rev-vdW-DF2 run on Rh(MeCp)(chd) adsorbed on Rh(211) precovered with 7.9 O per nm², 1.78 nm² cell, chd: 1,3-cyclohexadiene (remark: the layer rearranges into a higher form than its reference, and a lower one may exist; an adsorbate's ring lies on the surface, and has nearly left its metal) finished: shortest bond from adsorbate Rh to surface Rh = 2.63 Å, shortest bond from adsorbate C to surface Rh = 2.08 Å, longest C-C bond length within the adsorbate = 1.54 Å, longest Rh-C bond length within the adsorbate = 2.25 Å